DFT results

Task: estimate the LAK on r2SCAN geometries result for P63mc AlN containing 1.3×10²¹ cm⁻³ of Te_N substitutional defects (2.78% of N sites) (periodic array of neutral dopants, at the undoped r2SCAN lattice, site symmetry m, no spin-orbit coupling) (remark: not checked against measurements; the valence band edge is ill-defined).
Answer: computed Ē_IB,maj − E_VBM of the lowest in-gap impurity band 0.60 eV, computed lowest majority-spin in-gap impurity band, lower edge relative to the valence band maximum 0.21 eV, computed lowest majority-spin in-gap IB top above the VBM 1.05 eV, fractional occupation of the lowest-energy majority-spin impurity band in the gap 100 %, localisation on the Te atom of the lowest majority-spin in-gap impurity band 40 % and Te-neighbor fraction of the lowest majority-spin IB in the gap 8 %

Task: estimate the r²SCAN result for GaAlAs₂ (P-4m2) doped with oxygen to 3.4×10²⁰ cm⁻³ (1.56% of the arsenic sites) (ordered alloy, periodic array of neutral dopants, at the undoped r2SCAN lattice, site symmetry mm2, no spin-orbit coupling) (remark: not checked against measurements; another form is close in energy, and other methods may prefer it).
Answer: computed Ē_IB,maj − E_VBM of the lowest in-gap impurity band 0.80 eV, computed lowest majority-spin in-gap impurity band, lower edge relative to the valence band maximum 0.50 eV, computed lowest majority-spin in-gap IB top above the VBM 0.90 eV, fractional occupation of the lowest-energy majority-spin impurity band in the gap 98 %, localisation on the O atom of the lowest majority-spin in-gap impurity band 8 % and O-neighbor fraction of the lowest majority-spin IB in the gap 41 %